Crystal, System, Theory, Remark, Result
amorphous 1:2:1 indium-gallium-zinc oxide, "O atom (neighbours Ga at 1.86 Å (which has 3 O), Zn at 1.93 Å (4 O), In at 2.06 Å (5 O); 3.09 Å from the defect) at an O vacancy (charge +1; the missing O was bonded to 2 Ga and 1 Zn; nearest metals Zn at 1.8 Å, Ga at 1.9 Å, Ga at 2.3 Å, Ga at 2.9 Å and Ga at 3.6 Å)", HSE06 on r2SCAN geometries, a learned potential made the glass; this form is never the stable one in HSE06, integrated s spin density within the atom's PAW sphere 0.006 electrons; α minus β p-electron population in the atom's PAW sphere 0.049 electrons
amorphous InGaZnO4 generated with a cooling rate of 3 K/ps, "Zn atom (neighbours O at 1.93, 1.93, 2.04 and 2.05 Å; H at 1.74 Å; nearest metal In at 2.90 Å; 1.74 Å from the defect) at interstitial H (charge 0; as H on metal; nearest metals Zn at 1.7 Å, In at 2.4 Å, Ga at 2.5 Å, Ga at 2.6 Å and In at 3.0 Å)", HSE06 on r2SCAN geometries, a learned potential made the glass; this form is never the stable one in HSE06, integrated s spin density within the atom's PAW sphere -0.013 electrons; α minus β p-electron population in the atom's PAW sphere 0.004 electrons; d contribution to the atomic spin moment inside the PAW sphere 0.065 electrons
non-crystalline Ga-Zn oxide of metal composition Ga:Zn = 1:1, "Ga atom (neighbours O at 1.82, 1.82, 1.85 and 1.90 Å; nearest metal Zn at 3.07 Å; 4.17 Å from the defect) at an O vacancy holding two H (charge +1; as H2; the missing O was bonded to 2 Ga and 2 Zn; nearest metals Ga at 1.9 Å, Zn at 2.4 Å, Zn at 3.0 Å, Zn at 3.0 Å and Ga at 3.1 Å)", LAK on r2SCAN geometries, a learned potential made the glass; this form is never the stable one in HSE06, integrated s spin density within the atom's PAW sphere 0.003 electrons; α minus β p-electron population in the atom's PAW sphere 0.002 electrons; d contribution to the atomic spin moment inside the PAW sphere 0.001 electrons
amorphous In-Ga-Zn oxide (In:Ga:Zn = 1:4:1), "H atom (neighbours Zn at 1.74 Å (which has 4 O), Zn at 1.76 Å (4 O); nearest O at 2.28 and 2.42 Å) with the most spin in its sphere at interstitial H (charge 0; as H on metal; nearest metals Zn at 1.7 Å, Zn at 1.8 Å, Ga at 2.9 Å, Ga at 3.0 Å and In at 3.1 Å)", r2SCAN, a learned potential made the glass; the structure isn't a minimum in HSE06; this form is never the stable one in HSE06, integrated s spin density within the atom's PAW sphere 0.197 electrons
amorphous Ga2O3 (a-Ga2O3), "H atom (neighbours Ga at 1.69 Å (which has 4 O), Ga at 1.93 Å (3 O), Ga at 2.06 Å (3 O); nearest O at 2.42 and 2.46 Å) at an O vacancy holding one H (charge 0; as H on metal; the missing O was bonded to 3 Ga; nearest metals Ga at 1.6 Å, Ga at 1.8 Å, Ga at 2.0 Å, Ga at 3.2 Å and Ga at 3.4 Å)", r2SCAN, a learned potential made the glass; this form is never the stable one in HSE06, integrated s spin density within the atom's PAW sphere 0.037 electrons
amorphous Ga-Zn oxide (Ga:Zn = 2:1), "O atom (neighbours Ga at 1.84 Å (which has 3 O), Ga at 1.87 Å (4 O), Zn at 1.91 Å (4 O); 2.87 Å from the defect) at an O vacancy (charge +1; the missing O was bonded to 2 Ga and 1 Zn; nearest metals Ga at 1.7 Å, Ga at 1.8 Å, Zn at 2.2 Å, Zn at 3.0 Å and Ga at 3.0 Å)", LAK on r2SCAN geometries, a learned potential made the glass; this form is never the stable one in HSE06, integrated s spin density within the atom's PAW sphere 0.004 electrons; α minus β p-electron population in the atom's PAW sphere 0.049 electrons
non-crystalline Ga-Zn oxide of metal composition Ga:Zn = 1:2, "O atom (neighbours Zn at 1.93 Å (which has 4 O), Zn at 1.97 Å (4 O), Ga at 1.99 Å (3 O), Zn at 2.28 Å (5 O); 2.59 Å from the defect) at an O vacancy (charge +1; the missing O was bonded to 1 Ga and 2 Zn; nearest metals Ga at 1.7 Å, Zn at 2.0 Å, Zn at 2.3 Å, Ga at 3.2 Å and Ga at 3.5 Å)", HSE06 on r2SCAN geometries, a learned potential made the glass; this form is never the stable one in HSE06, integrated s spin density within the atom's PAW sphere 0.007 electrons; α minus β p-electron population in the atom's PAW sphere 0.060 electrons
non-crystalline In-Zn oxide of metal composition In:Zn = 1:3, "O atom (neighbours Zn at 1.99 Å (which has 4 O), Zn at 2.06 Å (5 O), In at 2.12 Å (5 O), In at 2.18 Å (4 O); 3.13 Å from the defect) at an O vacancy (charge +1; the missing O was bonded to 1 In and 3 Zn; nearest metals In at 1.9 Å, Zn at 2.2 Å, Zn at 2.5 Å, Zn at 2.5 Å and In at 3.3 Å)", r2SCAN, a learned potential made the glass; it may ionize in a larger cell; this form is never the stable one in HSE06, integrated s spin density within the atom's PAW sphere 0.008 electrons; α minus β p-electron population in the atom's PAW sphere 0.041 electrons
amorphous 2:3:1 indium-gallium-zinc oxide, "Ga atom (neighbours O at 1.81, 1.81, 1.86 and 1.88 Å; nearest metal Zn at 3.15 Å; 4.67 Å from the defect) at an O vacancy (charge +1; the missing O was bonded to 2 Ga and 1 Zn; nearest metals Ga at 1.8 Å, Ga at 1.8 Å, Zn at 2.7 Å, Ga at 3.5 Å and Zn at 3.5 Å)", HSE06 on r2SCAN geometries, a learned potential made the glass; this form is never the stable one in HSE06, integrated s spin density within the atom's PAW sphere 0.002 electrons; α minus β p-electron population in the atom's PAW sphere 0.003 electrons; d contribution to the atomic spin moment inside the PAW sphere 0.001 electrons
non-crystalline Ga-Zn oxide of metal composition Ga:Zn = 5:1, "Zn atom (neighbours O at 1.89, 1.92 and 1.97 Å; nearest metal Ga at 2.91 Å; 2.0 Å from the defect) at an O vacancy holding one H (charge 0; as H on metal; the missing O was bonded to 2 Ga and 1 Zn; nearest metals Ga at 1.8 Å, Zn at 2.0 Å, Ga at 2.2 Å, Ga at 2.6 Å and Ga at 2.8 Å)", LAK on r2SCAN geometries, a learned potential made the glass; this form is never the stable one in HSE06, integrated s spin density within the atom's PAW sphere 0.030 electrons; α minus β p-electron population in the atom's PAW sphere 0.035 electrons; d contribution to the atomic spin moment inside the PAW sphere 0.010 electrons
amorphous In-Ga-Zn oxide (In:Ga:Zn = 4:1:1), "In atom (neighbours O at 2.08, 2.12, 2.22, 2.27 and 2.32 Å; nearest metal In at 2.83 Å; 1.8 Å from the defect) with the most spin in its sphere at an O vacancy (charge +1; the missing O was bonded to 3 In; nearest metals In at 1.8 Å, In at 2.3 Å, In at 2.7 Å, In at 3.8 Å and In at 3.9 Å)", LAK on r2SCAN geometries, a learned potential made the glass; it may ionize in a larger cell; this form is never the stable one in HSE06, integrated s spin density within the atom's PAW sphere 0.057 electrons; α minus β p-electron population in the atom's PAW sphere 0.044 electrons; d contribution to the atomic spin moment inside the PAW sphere 0.004 electrons
amorphous In-Ga oxide (In:Ga = 1:2), "O atom (neighbours Ga at 1.84 Å (which has 3 O), Ga at 1.89 Å (5 O), Ga at 1.90 Å (4 O); 2.74 Å from the defect) at an O vacancy (charge +1; the missing O was bonded to 2 In and 2 Ga; nearest metals Ga at 1.8 Å, In at 2.1 Å, In at 2.2 Å, Ga at 2.5 Å and Ga at 3.8 Å)", HSE06 on r2SCAN geometries, a learned potential made the glass; this form is never the stable one in HSE06, integrated s spin density within the atom's PAW sphere 0.007 electrons; α minus β p-electron population in the atom's PAW sphere 0.051 electrons
non-crystalline In-Zn oxide of metal composition In:Zn = 1:5, "O atom (neighbours Zn at 1.93 Å (which has 4 O), Zn at 1.96 Å (4 O), Zn at 1.98 Å (4 O), Zn at 2.07 Å (4 O); 2.62 Å from the defect) at interstitial H (charge 0; as H on metal; nearest metals Zn at 1.7 Å, Zn at 1.8 Å, Zn at 2.1 Å, Zn at 3.0 Å and Zn at 3.1 Å)", r2SCAN, a learned potential made the glass; the structure isn't a minimum in HSE06; this form is never the stable one in HSE06, integrated s spin density within the atom's PAW sphere 0.002 electrons; α minus β p-electron population in the atom's PAW sphere 0.088 electrons
amorphous 1:3:2 indium-gallium-zinc oxide, "Ga atom (neighbours O at 1.84, 1.90, 1.99, 2.05 and 2.32 Å; H at 1.95 Å; nearest metal Zn at 2.74 Å; 1.95 Å from the defect) at interstitial H (charge 0; as H on metal; nearest metals Zn at 1.8 Å, Ga at 1.9 Å, Ga at 2.8 Å, Ga at 2.8 Å and Zn at 3.1 Å)", LAK on r2SCAN geometries, a learned potential made the glass; this form is never the stable one in HSE06, integrated s spin density within the atom's PAW sphere -0.010 electrons; α minus β p-electron population in the atom's PAW sphere 0.000 electrons; d contribution to the atomic spin moment inside the PAW sphere 0.019 electrons
amorphous 3:2:1 indium-gallium-zinc oxide, "In atom (neighbours O at 2.15, 2.19, 2.21 and 2.24 Å; nearest metal Ga at 3.12 Å; 2.0 Å from the defect) with the most spin in its sphere at an O vacancy holding one H (charge 0; as H on metal; the missing O was bonded to 1 In, 1 Ga and 1 Zn; nearest metals Ga at 1.9 Å, In at 2.0 Å, Zn at 2.3 Å, In at 2.8 Å and Ga at 3.0 Å)", LAK on r2SCAN geometries, a learned potential made the glass; it may ionize in a larger cell; this form is never the stable one in HSE06, integrated s spin density within the atom's PAW sphere 0.159 electrons; α minus β p-electron population in the atom's PAW sphere 0.082 electrons; d contribution to the atomic spin moment inside the PAW sphere 0.000 electrons
non-crystalline In-Ga oxide of metal composition In:Ga = 1:1, "O atom (neighbours Ga at 1.84 Å (which has 4 O), In at 2.06 Å (4 O), In at 2.27 Å (6 O); H at 2.05 Å; 2.05 Å from the defect) at interstitial H (charge 0; as H on metal; nearest metals In at 1.9 Å, Ga at 2.3 Å, In at 2.5 Å, Ga at 2.9 Å and In at 3.1 Å)", HSE06 on r2SCAN geometries, a learned potential made the glass; the structure isn't a minimum in HSE06; this form is never the stable one in HSE06, integrated s spin density within the atom's PAW sphere 0.005 electrons; α minus β p-electron population in the atom's PAW sphere 0.123 electrons
amorphous 5:1:6 indium-gallium-zinc oxide, "Zn atom (neighbours O at 1.97, 2.00 and 2.07 Å; nearest metal Zn at 2.86 Å; 1.85 Å from the defect) at an O vacancy (charge +1; the missing O was bonded to 4 Zn; nearest metals Zn at 1.8 Å, Zn at 1.8 Å, Zn at 1.9 Å, Zn at 2.1 Å and Ga at 3.4 Å)", r2SCAN, a learned potential made the glass; it may ionize in a larger cell; this form is never the stable one in HSE06, integrated s spin density within the atom's PAW sphere 0.020 electrons; α minus β p-electron population in the atom's PAW sphere 0.018 electrons; d contribution to the atomic spin moment inside the PAW sphere 0.013 electrons
amorphous 1:1:4 indium-gallium-zinc oxide, "O atom (neighbours Ga at 1.92 Å (which has 4 O), Zn at 1.98 Å (3 O), In at 2.13 Å (5 O); 2.26 Å from the defect) at an O vacancy holding one H (charge 0; as H on metal; the missing O was bonded to 2 Ga and 2 Zn; nearest metals Zn at 1.4 Å, Ga at 1.9 Å, Ga at 2.3 Å, Zn at 2.6 Å and Zn at 3.0 Å)", LAK on r2SCAN geometries, a learned potential made the glass; this form is never the stable one in HSE06, integrated s spin density within the atom's PAW sphere 0.002 electrons; α minus β p-electron population in the atom's PAW sphere 0.064 electrons
amorphous In-Ga-Zn oxide (In:Ga:Zn = 3:1:2), "Zn atom (neighbours O at 1.95, 1.95 and 1.98 Å; H at 1.68 Å; nearest metal Ga at 3.15 Å; 1.68 Å from the defect) at interstitial H (charge 0; as H on metal; nearest metals Zn at 1.7 Å, Zn at 1.8 Å, Zn at 3.0 Å, In at 3.6 Å and In at 3.7 Å)", LAK on r2SCAN geometries, a learned potential made the glass; the structure isn't a minimum in HSE06; this form is never the stable one in HSE06, integrated s spin density within the atom's PAW sphere 0.004 electrons; α minus β p-electron population in the atom's PAW sphere 0.017 electrons; d contribution to the atomic spin moment inside the PAW sphere 0.040 electrons
amorphous In2O3 (a-In2O3), "In atom (neighbours O at 2.05, 2.10, 2.16 and 2.27 Å; nearest metal In at 3.13 Å; 2.23 Å from the defect) with the most spin in its sphere at an O vacancy (charge +1; the missing O was bonded to 4 In; nearest metals In at 1.9 Å, In at 2.2 Å, In at 2.3 Å, In at 2.6 Å and In at 3.6 Å)", HSE06 on r2SCAN geometries, a learned potential made the glass; it may ionize in a larger cell; this form is never the stable one in HSE06, integrated s spin density within the atom's PAW sphere 0.080 electrons; α minus β p-electron population in the atom's PAW sphere 0.070 electrons; d contribution to the atomic spin moment inside the PAW sphere 0.005 electrons
amorphous In-Ga oxide (In:Ga = 3:1), "In atom (neighbours O at 2.14, 2.19, 2.21, 2.25 and 2.34 Å; nearest metal Ga at 3.04 Å; 2.11 Å from the defect) at an O vacancy (charge +1; the missing O was bonded to 1 In and 2 Ga; nearest metals Ga at 1.7 Å, In at 2.1 Å, Ga at 2.4 Å, Ga at 2.7 Å and Ga at 3.5 Å)", LAK on r2SCAN geometries, a learned potential made the glass; this form is never the stable one in HSE06, integrated s spin density within the atom's PAW sphere 0.042 electrons; α minus β p-electron population in the atom's PAW sphere 0.041 electrons; d contribution to the atomic spin moment inside the PAW sphere 0.009 electrons
amorphous In-Ga-Zn oxide (In:Ga:Zn = 2:1:2), "Zn atom (neighbours O at 1.91, 1.94 and 1.96 Å; nearest metal Zn at 2.82 Å; 1.89 Å from the defect) at an O vacancy (charge +1; the missing O was bonded to 2 In and 2 Zn; nearest metals Zn at 1.8 Å, Zn at 1.9 Å, In at 2.2 Å, In at 2.6 Å and Ga at 3.3 Å)", HSE06 on r2SCAN geometries, a learned potential made the glass; it may ionize in a larger cell; this form is never the stable one in HSE06, integrated s spin density within the atom's PAW sphere 0.038 electrons; α minus β p-electron population in the atom's PAW sphere 0.042 electrons; d contribution to the atomic spin moment inside the PAW sphere 0.010 electrons
amorphous 10:1:1 indium-gallium-zinc oxide, "In atom (neighbours O at 2.04, 2.05 and 2.09 Å; nearest metal Ga at 3.31 Å; 1.66 Å from the defect) with the most spin in its sphere at an O vacancy (charge +1; the missing O was bonded to 3 In; nearest metals In at 1.7 Å, In at 2.2 Å, In at 2.3 Å, In at 3.2 Å and In at 3.6 Å)", LAK on r2SCAN geometries, a learned potential made the glass; this form is never the stable one in HSE06, integrated s spin density within the atom's PAW sphere 0.119 electrons; α minus β p-electron population in the atom's PAW sphere 0.106 electrons; d contribution to the atomic spin moment inside the PAW sphere -0.002 electrons
non-crystalline In-Zn oxide of metal composition In:Zn = 1:2, "In atom (neighbours O at 2.11, 2.14, 2.16, 2.20, 2.22 and 2.28 Å; nearest metal Zn at 2.92 Å; 2.82 Å from the defect) at interstitial H (charge 0; as H on metal; nearest metals Zn at 1.7 Å, In at 2.0 Å, Zn at 2.3 Å, In at 2.8 Å and In at 2.9 Å)", LAK on r2SCAN geometries, a learned potential made the glass; the structure isn't a minimum in HSE06; this form is never the stable one in HSE06, integrated s spin density within the atom's PAW sphere -0.002 electrons; α minus β p-electron population in the atom's PAW sphere -0.002 electrons; d contribution to the atomic spin moment inside the PAW sphere -0.001 electrons